Calculated properties

When Al3W2 [I4/mmm, tetragonal] is calculated with PBEsol, the density of states N(E) averaged over approximately EF ± 0.2 eV is 0.486 states/eV per atom, the VRH shear modulus G is 65.69 GPa, the Young's modulus (Voigt–Reuss–Hill average) is 173.8 GPa, the elastic modulus C11 is 190.7 GPa, the elastic modulus C12 is 165.8 GPa and the elastic modulus C13 is 118.7 GPa.